First-principles data

With r²SCAN+U, we obtain for KFeSiO$_4$ (Cc) a largest atom-resolved magnetic moment of 3.81 μ_B, a saturation magnetic polarisation J$_s$ of 0.00 T and an energy of the lowest non-ferromagnetic order relative to the ferromagnetic state of -8 meV per magnetic atom.
Calculations on Hf$_6$FeAl$_2$ (P$\bar{6}$2m) with r2SCAN yield a largest atom-resolved magnetic moment of 1.27 μ_B, a saturation magnetic polarisation J$_s$ of 0.00 T, a spin polarization ratio at the Fermi energy (absolute value) of 0.00 % and an energy of the lowest non-ferromagnetic order relative to the ferromagnetic state of -20 meV per magnetic atom.
Calculations on Fe$_3$PdSb$_4$ (P6$_3$/mmc) with PBEsol (remark: the magnetic order is undecided) yield a largest atom-resolved magnetic moment of 1.48 μ_B, a saturation magnetic polarisation J$_s$ of 0.00 T, a spin polarization ratio at the Fermi energy (absolute value) of 0.00 % and an energy of the lowest non-ferromagnetic order relative to the ferromagnetic state of -29 meV per magnetic atom.
With r2SCAN, we obtain for Zr3CoZn (P4mm) (remark: the magnetic order is undecided) a largest atom-resolved magnetic moment of 1.54 μ_B, a saturation magnetic polarisation J$_s$ of 0.05 T, a spin polarization ratio at the Fermi energy (absolute value) of 16 % and an energy of the lowest non-ferromagnetic order relative to the ferromagnetic state of -2 meV per magnetic atom.
With r2SCAN, we obtain for Sc$_2$RhO$_5$ (C2/c) (remark: the magnetic order is undecided) a largest atom-resolved magnetic moment of 0.47 μ_B, a saturation magnetic polarisation J$_s$ of 0.13 T, a spin polarization ratio at the Fermi energy (absolute value) of 42 % and an energy of the lowest non-ferromagnetic order relative to the ferromagnetic state of 0.0 meV per magnetic atom.
Calculations on Mg$_2$CrBi (Cmmm) with r²SCAN+rVV10 yield a largest atom-resolved magnetic moment of 3.19 μ_B, a saturation magnetic polarisation J$_s$ of 0.00 T and a spin polarization ratio at the Fermi energy (absolute value) of 0.00 %.
With r2SCAN, we obtain for Ba$_2$MoTcO$_6$ (P4/mmm) a largest atom-resolved magnetic moment of 1.44 μ_B, a saturation magnetic polarisation J$_s$ of 0.09 T and a spin polarization ratio at the Fermi energy (absolute value) of 100 %.
Calculations on MgW$_2$O$_6$ (Pmn2$_1$) with r²SCAN+U yield a largest atom-resolved magnetic moment of 0.40 μ_B and a saturation magnetic polarisation J$_s$ of 0.00 T.
Calculations on CoGa2VTe6 (P-3m1) with r²SCAN+rVV10 yield a largest atom-resolved magnetic moment of 2.36 μ_B, a saturation magnetic polarisation J$_s$ of 0.00 T, a spin polarization ratio at the Fermi energy (absolute value) of 0.00 % and an energy of the lowest non-ferromagnetic order relative to the ferromagnetic state of -46 meV per magnetic atom.
Calculations on BiMoO3 (R3c) with r²SCAN+U yield a largest atom-resolved magnetic moment of 1.71 μ_B, a saturation magnetic polarisation J$_s$ of 0.00 T and an energy of the lowest non-ferromagnetic order relative to the ferromagnetic state of -15 meV per magnetic atom.
Calculations on MgSc6VN8 (Fm-3m) with r2SCAN yield a largest atom-resolved magnetic moment of 0.77 μ_B, a saturation magnetic polarisation J$_s$ of 0.06 T and a spin polarization ratio at the Fermi energy (absolute value) of 82 %.
Calculations on Y2Ti2Si3 (P21/c) with r2SCAN yield a largest atom-resolved magnetic moment of 1.10 μ_B, a saturation magnetic polarisation J$_s$ of 0.00 T, a spin polarization ratio at the Fermi energy (absolute value) of 0.00 % and an energy of the lowest non-ferromagnetic order relative to the ferromagnetic state of -30 meV per magnetic atom.